Computed values

PBEsol on r2SCAN+rVV10 geometries predicts that (In + Sb)-doped rutile TiO$_{2}$ (16-f.u. cell, Ti sites substituted with 1 In and 1 Sb) (most stable of the configurations tested, unstressed P1 structure, axes as in ideal rutile with a ≤ b) (remark: not checked against measurements; the rutile cell can't hold a distortion that may lower it) has a mean In Born charge Z* parallel to a of 3.83 e, a ⟨Z*$_{bb}$⟩ of In of 3.83 e, a mean indium Born dynamical charge along c of 3.89 e, a mean O Born charge Z* parallel to a of -2.94 e, a ⟨Z*$_{bb}$⟩ of O of -2.93 e and a mean oxygen Born dynamical charge along c of -3.52 e.